Simulation summary

compound  space group  system  theory  remark  result
UReB3  P63/mmc  Y substituting for U, 1 in 6  HSE06  -  density of states within about 0.4 eV of the Fermi level 0.239 states/eV per atom
AsGa₆Sb₅  No. 146  neutral vacant Ga site (site 2 of 4), supercell size: 24 atoms, reference: pure elements  PET-OMAD-S (machine-learned potential)  -  defect formation energy 1.90 eV
nordenskiöldine (B₂CaO₆Sn)  -  neutral vacant B site, supercell size: 40 atoms  GW (G₀W₀@r²SCAN)  -  theoretical widest gap near the Fermi level 2.744 eV; theoretical gap between filled and empty levels 2.659 eV
O₄PtRb₃  No. 139  -  HSE12s  doubtful: the run may have ended in a false, metastable or unconverged electronic or spin state  density of states within about 0.4 eV of the Fermi level 0.648 states/eV per atom
N₃WY  No. 12  -  PBEsol  -  volume 14.1 Å³/atom
AgAl₄Au₃Sr₂  No. 21  Cd-for-Al substitution (site 3 of 3), 1-in-12 replacement  vdW-DF3-opt2  doubtful: it includes the strain energy of another functional's geometry  substitution energy 0.48 eV
ordered SrMg₀.₅Zn₀.₅  No. 160  Cu-for-Mg substitution, 1-in-7 replacement  PBEsol  -  density of states within about 0.4 eV of the Fermi level 0.935 states/eV per atom
YPd9In2  P4/mmm  neutral Y-on-In antisite, 24-atom cell, from the pure elements  r²SCAN  -  defect formation energy -1.67 eV
Cu₈Pd  No. 139  -  optB86b-vdW  -  density of states within about 0.4 eV of the Fermi level 0.293 states/eV per atom
AuPt₂Sn₆  No. 162  (10-10) slab, thickness t = 5.8 Å  PBEsol  -  density of states within about 0.2 eV of the Fermi level 0.446 states/eV per atom
ISY  No. 59  two-dimensional crystal, number of layers: 2  HSE06+D3  -  mean distance to the nearest neighbour 2.814 Å; height between the outermost atoms 16.04 Å; mean spacing of the layers 9.368 Å
HgRb₆S₄  No. 186  Br-for-S substitution (8-fold site), 1-in-16 replacement  r²SCAN  doubtful: the moment doesn't fit the electron count, so bands are partly filled on this k-mesh  net spin moment of the cell 0.551 μB; largest spin moment on one atom 0.018 μB